InGaZnO4 (amorphous, quench rate = 3 K/ps), O atom (bonded to 2 Ga and 1 Zn; 2.79 Å from the defect) at an O vacancy holding two H (charge 0; as two H on metals; the missing O was bonded to 1 In, 1 Ga and 2 Zn; nearest metals Ga at 1.9 Å, Zn at 2.2 Å, In at 2.4 Å, Zn at 2.5 Å and Ga at 3.5 Å)
functional: HSE06 on r2SCAN geometries
remark: such values missed their lab check; a learned potential made the glass
NQCC C_Q for ¹⁷O: 4.89 MHz